Simulation summary

When a (100) slab of SrZnGa2Sn (Imm2, #44) (8.9 Å thin film) is calculated with rMS-RPBEl (remark: doubtful: it includes the strain energy of another functional's geometry), the surface energy per unit area is 0.55 J/m2.
We ran HISS on a Bi-for-Ru substitution (Bi(Ru)) in pyrite-type ruthenium dioxide (with 25% bismuth) and found that its D(E) averaged from about 0.4 eV below to about 0.4 eV above E_F is 0.163 states/eV per atom.
When the (110) surface of In5AlAs3Sb3 (Amm2) (8.2 Å film) is calculated with DFT (LDA), the vacuum work function is 4.40 eV.
We ran SOGGA on a Ba-for-K substitution (Ba(K)) in KLa2TaO6 (R3, #146) (1-in-4 replacement) (remark: doubtful: it includes the strain energy of another functional's geometry) and found that its substitutional energy is -0.69 eV.
We ran DFT (PBEsol) on P substituting for C in Ti2GaC MAX phase (P63/mmc) (1 in 8) and found that its substitutional energy is 0.99 eV.
When a C-for-N substitution (C(N)) (next to 1 In, 3 Sc and 2 Y) in YSc4InN6 (Pm, #6) (1-in-12 replacement) is calculated with vdW-DF-C09 (remark: doubtful), the net spin magnetic moment per cell is 0.230 μ_B and the highest spin moment of any atom is 0.076 μ_B.
When the (100) surface of KPdH (Cmcm) (5.4 Å film) is calculated with DFT (r2SCAN), the electron affinity is 1.67 eV.
When a (110) slab of HfTi2C2N (I4mm, #107) (8.8 Å thin film) is calculated with DFT (PBEsol), the D(E) averaged from about 0.2 eV below to about 0.2 eV above E_F is 0.238 states/eV per atom.